First-principles data

formula; method; remark; binding energy of the free neutral atom to the sheet (positive if bound) [eV]
free-standing single layer of 1T-HfS2 with one adsorbed silicon atom; rev-vdW-DF2; "depends on the cell's size; a carrier spreads over the cell; not checked against measurements"; 2.73